| Crystal | Case | Functional | Remark | Result |
|---|---|---|---|---|
| bilayer of GaSe-type GaInS2 (S-Ga-In-S from the bottom) in AbbA CbbC stacking | sites lettered from the bottom, anions in capitals | rev-vdW-DF2 | not checked against measurements | valence band maximum relative to the vacuum above -6.534 eV; conduction band minimum relative to the vacuum above -5.218 eV |
| amorphous In-Ga-Zn oxide (In:Ga:Zn = 1:3:6) | O atom (neighbours Zn at 1.92 Å (which has 3 O), Zn at 1.96 Å (4 O), Zn at 2.03 Å (3 O), In at 2.35 Å (5 O); 2.66 Å from the defect) at an O vacancy (charge 0; the missing O was bonded to 1 Ga and 3 Zn; nearest metals Zn at 1.4 Å, Ga at 1.6 Å, Zn at 2.4 Å, Zn at 2.6 Å and Zn at 3.3 Å) | r2SCAN with a full core hole | such values missed their lab check; a learned potential made the glass; includes a lasting rearrangement of the glass | shift of the onset of the O K-edge absorption (relative to the same atom without the defect) -0.29 eV; shift of the centroid of the O K-edge absorption (relative to the same atom without the defect) -0.10 eV |
| amorphous In-Ga-Zn oxide (In:Ga:Zn = 2:1:1) | O atom (bonded to 2 In and 2 Zn at 1.99 to 2.21 Å), defect-free, quenched sample 8 | r²SCAN | such values missed their lab check; a learned potential made the glass | quadrupole coupling C_Q of ¹⁷O -2.23 MHz; field-gradient asymmetry η 0.72 |
| one F atom on free-standing graphene with a single C vacancy whose 3 rim atoms are replaced by N | - | HSE06-D3(BJ) on r2SCAN+rVV10 geometries | barely checked against measurements | binding energy (at its deepest site, against the free atom, positive if bound) 2.41 eV; energy relative to ½ F2 (at its deepest site) -1.65 eV; energy relative to an adatom on the pristine sheet (at its deepest site) -1.17 eV |